Computed values

MoW$_{5}$CoIr intermetallic (space group #25); DFT (PBE); mean distance from W to its 14 nearest neighbours: 2.888 Å